| Formula | Symmetry | Case | Functional | Density of states within about 0.2 eV of the Fermi level [states/eV per atom] | Spin polarisation near the Fermi level [%] | Largest spin moment on one atom [μB] |
|---|---|---|---|---|---|---|
| Hf5MnSb2 | I4/mcm | (101) surface, 12.2 Å thick film | PBEsol | 0.932 | 6.64 | 1.307 |